First-principles data

r²SCAN run on Al4 Ir1 Rh3 (Pmmm) finished: nearest neighbours (Rh–Al) = 2.57 Å, nearest neighbours (Ir–Al) = 2.58 Å
r²SCAN run on ScTaAl2 (Pmmm) finished: nearest neighbours (Al–Al) = 2.73 Å, nearest neighbours (Ta–Al) = 2.86 Å, nearest neighbours (Sc–Sc) = 2.92 Å
r2SCAN+rVV10 run on Br8 Ce1 Rb2 Sr1 (P2/m) finished: nearest neighbours (Ce–Br) = 2.76 Å, nearest neighbours (Sr–Br) = 2.93 Å, nearest neighbours (Rb–Br) = 3.29 Å
r2SCAN+U run on K3Cu2FeF9 (P-3m1) finished: nearest neighbours (Fe–F) = 1.99 Å, nearest neighbours (Cu–F) = 2.01 Å, nearest neighbours (K–F) = 2.81 Å